First-principles data

Calculations on double perovskite Ba2INaO6 with an optimally tuned hybrid (PBE-based, with a spin-orbit correction) yield a calculated energy difference ΔE_g between the smallest direct and fundamental band gaps using the optimally tuned (OT) hybrid of 0.00 eV. With an optimally tuned hybrid (PBE-based, with a spin-orbit correction), we obtain for orthorhombic CdK2O2 [#60] a calculated energy difference ΔE_g between the smallest direct and fundamental band gaps using the optimally tuned (OT) hybrid of 0.05 eV. Calculations on monoclinic Br6Tl3Y [#14] with an optimally tuned hybrid (PBE-based, with a spin-orbit correction) yield a calculated energy difference ΔE_g between the smallest direct and fundamental band gaps using the optimally tuned (OT) hybrid of 0.08 eV. Calculations on orthorhombic NbO6RbTe [#74] with an optimally tuned hybrid (PBE-based, with a spin-orbit correction) yield a calculated energy difference ΔE_g between the smallest direct and fundamental band gaps using the optimally tuned (OT) hybrid of 0.30 eV. Calculations on monoclinic Rb2Se4Te [#12] with an optimally tuned hybrid (PBE-based, with a spin-orbit correction) yield a calculated energy difference ΔE_g between the smallest direct and fundamental band gaps using the optimally tuned (OT) hybrid of 0.13 eV. With an optimally tuned hybrid (PBE-based, with a spin-orbit correction), we obtain for orthorhombic As2K2Pd [#63] a calculated energy difference ΔE_g between the smallest direct and fundamental band gaps using the optimally tuned (OT) hybrid of 0.02 eV. Calculations on KB2H7 [P212121] with an optimally tuned hybrid (PBE-based) yield a calculated energy difference ΔE_g between the smallest direct and fundamental band gaps using the optimally tuned (OT) hybrid of 0.05 eV, a tuned short-range exact-exchange mixing parameter of 51.4 % and a position variance ⟨r²⟩ − ⟨r⟩² of the tuning Wannier function of 1.81 Å². With an optimally tuned hybrid (PBE-based), we obtain for BeB2O3F2 [R3] a calculated energy difference ΔE_g between the smallest direct and fundamental band gaps using the optimally tuned (OT) hybrid of 0.06 eV, a tuned short-range exact-exchange mixing parameter of 38.2 % and a position variance ⟨r²⟩ − ⟨r⟩² of the tuning Wannier function of 0.76 Å². Calculations on cubic F6InSc [#225] with an optimally tuned hybrid (PBE-based, with a spin-orbit correction) yield a calculated energy difference ΔE_g between the smallest direct and fundamental band gaps using the optimally tuned (OT) hybrid of 0.00 eV. With an optimally tuned hybrid (PBE-based), we obtain for triclinic LiO6PS [#1] a calculated energy difference ΔE_g between the smallest direct and fundamental band gaps using the optimally tuned (OT) hybrid of 0.12 eV, a tuned short-range exact-exchange mixing parameter of 39.4 % and a position variance ⟨r²⟩ − ⟨r⟩² of the tuning Wannier function of 0.91 Å². With an optimally tuned hybrid (PBE-based, with a spin-orbit correction), we obtain for triclinic GeLi2O4Rb2 [#2] a calculated energy difference ΔE_g between the smallest direct and fundamental band gaps using the optimally tuned (OT) hybrid of 0.07 eV. Calculations on tetragonal Cs2F2O2Sn [#139] with an optimally tuned hybrid (PBE-based, with a spin-orbit correction) yield a calculated energy difference ΔE_g between the smallest direct and fundamental band gaps using the optimally tuned (OT) hybrid of 0.92 eV. Calculations on Na3VO4 [Pmn21] with an optimally tuned hybrid (PBE-based) yield a calculated energy difference ΔE_g between the smallest direct and fundamental band gaps using the optimally tuned (OT) hybrid of 0.07 eV, a tuned short-range exact-exchange mixing parameter of 25.4 % and a position variance ⟨r²⟩ − ⟨r⟩² of the tuning Wannier function of 1.02 Å². Calculations on TlPF6 [Pa-3] with an optimally tuned hybrid (PBE-based, with a spin-orbit correction) yield a calculated energy difference ΔE_g between the smallest direct and fundamental band gaps using the optimally tuned (OT) hybrid of 0.00 eV. With an optimally tuned hybrid (PBE-based, with a spin-orbit correction), we obtain for CsCl-type BrTl a calculated energy difference ΔE_g between the smallest direct and fundamental band gaps using the optimally tuned (OT) hybrid of 0.48 eV. Calculations on BaPbO2 [Cc] with an optimally tuned hybrid (PBE-based, with a spin-orbit correction) yield a calculated energy difference ΔE_g between the smallest direct and fundamental band gaps using the optimally tuned (OT) hybrid of 0.00 eV. Calculations on Bi2MgTiO6 [R3] with an optimally tuned hybrid (PBE-based, with a spin-orbit correction) yield a calculated energy difference ΔE_g between the smallest direct and fundamental band gaps using the optimally tuned (OT) hybrid of 0.08 eV. Calculations on rhombohedral Ca2Li2O4Sr [#166] with an optimally tuned hybrid (PBE-based, with a spin-orbit correction) yield a calculated energy difference ΔE_g between the smallest direct and fundamental band gaps using the optimally tuned (OT) hybrid of 0.32 eV. Calculations on monoclinic S4SiTl4 [#9] with an optimally tuned hybrid (PBE-based, with a spin-orbit correction) yield a calculated energy difference ΔE_g between the smallest direct and fundamental band gaps using the optimally tuned (OT) hybrid of 0.28 eV. Calculations on monoclinic AuCs2S4Ta [#5] with an optimally tuned hybrid (PBE-based, with a spin-orbit correction) yield a calculated energy difference ΔE_g between the smallest direct and fundamental band gaps using the optimally tuned (OT) hybrid of 0.24 eV. Calculations on monoclinic Bi2BrS4Sc [#12] with an optimally tuned hybrid (PBE-based, with a spin-orbit correction) yield a calculated energy difference ΔE_g between the smallest direct and fundamental band gaps using the optimally tuned (OT) hybrid of 0.00 eV. With an optimally tuned hybrid (PBE-based, with a spin-orbit correction), we obtain for tetragonal ClF4Pb2Rb [#123] a calculated energy difference ΔE_g between the smallest direct and fundamental band gaps using the optimally tuned (OT) hybrid of 0.50 eV. With an optimally tuned hybrid (PBE-based), we obtain for rock-salt CaO [Fm-3m] a calculated energy difference ΔE_g between the smallest direct and fundamental band gaps using the optimally tuned (OT) hybrid of 0.44 eV, a tuned short-range exact-exchange mixing parameter of 28.0 % and a position variance ⟨r²⟩ − ⟨r⟩² of the tuning Wannier function of 1.15 Å². Calculations on monoclinic KO8S2Sc [#12] with an optimally tuned hybrid (PBE-based) yield a calculated energy difference ΔE_g between the smallest direct and fundamental band gaps using the optimally tuned (OT) hybrid of 0.00 eV, a tuned short-range exact-exchange mixing parameter of 40.7 % and a position variance ⟨r²⟩ − ⟨r⟩² of the tuning Wannier function of 3.00 Å². With an optimally tuned hybrid (PBE-based), we obtain for triclinic CaF2·5H2O [#1] a calculated energy difference ΔE_g between the smallest direct and fundamental band gaps using the optimally tuned (OT) hybrid of 0.05 eV, a tuned short-range exact-exchange mixing parameter of 44.6 % and a position variance ⟨r²⟩ − ⟨r⟩² of the tuning Wannier function of 0.91 Å². With an optimally tuned hybrid (PBE-based, with a spin-orbit correction), we obtain for rock-salt CdS [Fm-3m] a calculated energy difference ΔE_g between the smallest direct and fundamental band gaps using the optimally tuned (OT) hybrid of 1.74 eV. With an optimally tuned hybrid (PBE-based, with a spin-orbit correction), we obtain for tetragonal AlLiTe2 [#122] a calculated energy difference ΔE_g between the smallest direct and fundamental band gaps using the optimally tuned (OT) hybrid of 0.00 eV. Calculations on cubic CsK2Sb with an optimally tuned hybrid (PBE-based, with a spin-orbit correction) yield a calculated energy difference ΔE_g between the smallest direct and fundamental band gaps using the optimally tuned (OT) hybrid of 0.00 eV. With an optimally tuned hybrid (PBE-based), we obtain for tetragonal BF4Li [#88] a calculated energy difference ΔE_g between the smallest direct and fundamental band gaps using the optimally tuned (OT) hybrid of 0.26 eV, a tuned short-range exact-exchange mixing parameter of 49.9 % and a position variance ⟨r²⟩ − ⟨r⟩² of the tuning Wannier function of 1.12 Å². With an optimally tuned hybrid (PBE-based, with a spin-orbit correction), we obtain for hexagonal F6LuTl [#174] a calculated energy difference ΔE_g between the smallest direct and fundamental band gaps using the optimally tuned (OT) hybrid of 0.03 eV. Calculations on AsO2 [Pnma] with an optimally tuned hybrid (PBE-based, with a spin-orbit correction) yield a calculated energy difference ΔE_g between the smallest direct and fundamental band gaps using the optimally tuned (OT) hybrid of 0.22 eV. With an optimally tuned hybrid (PBE-based, with a spin-orbit correction), we obtain for orthorhombic LaLuSe3 [#63] a calculated energy difference ΔE_g between the smallest direct and fundamental band gaps using the optimally tuned (OT) hybrid of 0.57 eV.